First-principles data

gas-phase dissociative electron attachment e⁻ + BMe2(tBu) → BMe(tBu) + CH3⁻ by r2SCAN-D4//ωB97X-D3(BJ) (remark: not checked against measurements) → thermochemical threshold at 0 K 4.19 eV
the gas-phase dissociative ionization e⁻ + AlMe2(NEt2) → AlMe2⁺ + NEt2 + 2 e⁻ by CCSD(T)//ωB97X-D3(BJ) (remark: not checked against measurements) → thermochemical threshold at 0 K 10.29 eV
gas-phase dissociative electron attachment e⁻ + Te(OH)(OtBu) → Te(OH)⁻ + OtBu by ωB97M-V//ωB97X-D3(BJ) (remark: not checked against measurements) → thermochemical threshold at 0 K 0.64 eV
gas-phase dissociative electron attachment e⁻ + BMe2(OPh) → BMe(OPh) + CH3⁻ by CCSD(T)//ωB97X-D3(BJ) (remark: not checked against measurements) → thermochemical threshold at 0 K 4.38 eV
the gas-phase dissociative ionization e⁻ + Mn(NH2)(CO)3 → Mn(CO)3 + NH2⁺ + 2 e⁻ by r2SCAN-D4//ωB97X-D3(BJ) (remark: not checked against measurements; the double hybrid and the other functionals disagree) → thermochemical threshold at 0 K 14.52 eV
gas-phase ion-pair formation e⁻ + Zr(OMe)4(NHMe2) → Zr(OMe)4⁻ + HNMe2⁺ + e⁻ by ωB97M-V//ωB97X-D3(BJ) (remark: not checked against measurements) → thermochemical threshold at 0 K 9.44 eV
gas-phase dissociative electron attachment e⁻ + MnCp(C2Me2)(CO) → Mn(C2Me2)(CO) + Cp⁻, C2Me2: 2-butyne by r2SCAN-D4//ωB97X-D3(BJ) (remark: not checked against measurements; a ground state's spin is unsure) → thermochemical threshold at 0 K 1.76 eV
gas-phase dissociative ionization e⁻ + Ti(OMe)4(NHMe2) → Ti(OMe)4⁺ + HNMe2 + 2 e⁻ by PBE0-D3(BJ)//ωB97X-D3(BJ) (remark: not checked against measurements) → thermochemical threshold at 0 K 9.23 eV